[ωB97X-D3(BJ)] gas-phase protolysis Pt(CH3)2(cod) + N2H4 → Pt(NH2NH)(CH3)(cod) + CH4, cod: 1,5-cyclooctadiene: new Pt–N bond length in the first product = 1.96 Å, first-product Mayer bond order for the newly created Pt–N bond = 0.83, Hirshfeld charge of Pt in the first product = 0.41 e, H-C bond length in the second product (bond formed by the reaction) = 1.10 Å, Mayer's bond order for the new hydrogen-carbon bond in the second-listed product = 1.00